Computed values

crystal & case & functional & remark & result \\
\hline
reaction Ti(CH3)Cl3(g) + 7/2 [AlH(CH3)2]2(g) → TiAl(s) + 3 Al(CH3)3(g) + 3 Al(CH3)2Cl(g) + 7/2 H2(g) & - & r2SCAN+rVV10//rev-vdW-DF2 & this method missed its lab check, putting depositions too far uphill & electronic reaction energy 1.86 eV; reaction free energy with each gas at 1 bar (200 °C) -1.84 eV; reaction free energy with each gas at 1 bar (300 °C) -2.55 eV; reaction free energy with each gas at 1 bar (400 °C) -3.26 eV \\
Ru$_{48}$Al$_{12}$O$_{40}$ (amorphous) & melt-and-quench method & DFT-PBEsol & its elements have begun to separate, so it may depend on the cell's size; a learned potential made the glass & density of states at the Fermi level 0.59 states/(eV atom) \\
aqueous conversion of [Co(C4H5O6)(H2O)4]²⁺ (octahedral, singlet, ligand bound by 1 alcohol OH and 1 carboxyl O, protonated at alcohol O, carboxyl O and coordinated alcohol O) to [Co(C4H5O6)(H2O)5]²⁺ (octahedral, quintet, ligand bound by 1 carboxyl O, protonated at alcohol O and carboxyl O ×2) & balanced by liquid water; ligand, in any protonation state: L-tartrate & LC-ωPBE-D3(BJ)/SMD//B3LYP-D4 with no outer waters & not checked against measurements & standard Gibbs energy change at 25 °C 35.8 kJ/mol \\
In-Zn-O in the amorphous phase (In:Zn at. ratio 1:2) & In atom (bonded to 5 O at 2.10 to 2.26 Å), melt-quench model no. 6, without defects & r2SCAN with semicore states & such values missed their lab check, which had only other elements; a learned potential made the glass & quadrupole coupling C_Q of ¹¹⁵In -201 MHz \\